First-principles data

Formula	Symmetry	Method	Formation energy from the elements [eV/atom]
monoclinic HgSb$_{2}$S$_{4}$	#12	vdW-DF-C09	-0.4
monoclinic Ca$_{3}$Sn$_{2}$PbSe$_{6}$	#12	rev-vdW-DF2	-1.3
Rh2CdAu3Zn6	I4mm	PET-OMat-S (machine-learned potential)	-0.3
tetragonal MoRe$_{8}$	#139	PBEsol	0.3